DFT results

According to PBE, ordered Sn0.5Ge0.25Si0.25O2 (Pmmm) (remark: doubtful: the cell and its end members may not have kept one structure) has an enthalpy of mixing ΔH_mix from the Pmmm end members Ge3SiO8 and Sn3SiO8 of -3.121 meV per atom.

At the PBE level, ordered Sn0.25Ge0.5Si0.25O2 (Pmmm) (remark: doubtful: the cell and its end members may not have kept one structure) shows an enthalpy of mixing ΔH_mix from the Pmmm end members Ge3SiO8 and Sn3SiO8 of 58.55 meV per atom.